Simulation summary

| crystal | symmetry | system | functional | E_f [eV atom⁻¹] |
|---|---|---|---|---|
| chalcopyrite LiGaTe2 | I-42d | - | r2SCAN meta-GGA | -0.74 |
| Pd2Ir3Te9 | Cmcm, orthorhombic | - | r2SCAN meta-GGA | -0.22 |
| Li2BaSrSb2 | P-3m1, trigonal | - | r2SCAN meta-GGA | -1.14 |
| HgGa2Se2S2 | P-4m2 | - | r2SCAN+rVV10 | -0.47 |
| Y3InSe5 | P2/m, monoclinic | - | r2SCAN+rVV10 | -1.84 |
| Pb2Sc7N6 | P63/mmc | no spin | r2SCAN+rVV10 | -1.83 |
| Sc6GeSe5 | C2/m | - | r2SCAN meta-GGA | -1.72 |
| Ti2VOs3 | P-3m1, trigonal | - | r2SCAN meta-GGA | -0.62 |
| Ba4Sr4Ca4H5F19 | C2, monoclinic | - | HSE06 hybrid DFT | -3.26 |
| BaMg2P2 | Pnma | - | HSE06 hybrid DFT | -1.04 |
| Ba4IrO6 | R-3c, rhombohedral | - | r2SCAN meta-GGA | -2.38 |
| SrTh2SnBiSb | P3m1, trigonal | - | r2SCAN+rVV10 | -0.95 |
| RbBa2Sr2Ca2H5S4 | Ccce, orthorhombic | - | r2SCAN0 | -1.54 |
| Au2Ge3Si2 | Pmma | - | r2SCAN meta-GGA | 0.07 |
| NH4Cd2F5 | Pmmn, orthorhombic | - | r2SCAN+rVV10 | -1.71 |
| KSc4Zr4Nb2C9F2 | R-3m, rhombohedral | - | r2SCAN+rVV10 | -1.22 |
| TiTa2Si2B4 | Immm, orthorhombic | - | r2SCAN meta-GGA | -0.73 |
| Sr7Pb2V2N6 | C2/m, monoclinic | - | r2SCAN+rVV10 | -1.09 |
| ScZrRu4Al4 | Cmmm, orthorhombic | - | r2SCAN meta-GGA | -0.76 |
| CaCu3O4 | Pm-3n, cubic | - | r2SCAN+U | -1.45 |
| Ni7CrNb16O48 | C2 | - | r2SCAN+U | -2.67 |
| BiSbS3 | R3m | - | r2SCAN+rVV10 | -0.33 |
| Cu31Zn6Ga14 | R3m | - | r2SCAN meta-GGA | -0.09 |
| BaIn2SiTeS5 | P31 | - | HSE06+D3 | -1.04 |